First-principles data

Crystal; Symmetry; Method; Total magnetic moment per atom [μB/atom]
cubic Mn6PbO8; Fm-3m; PBE+U; 1.73
hexagonal Hf6VSiC4; P-6m2; PBEsol; 0.09